Simulation summary

* TaHfVS6 in No. 156, +2% [1-100] uniaxial strain: PBE theoretical bandgap 0.0 eV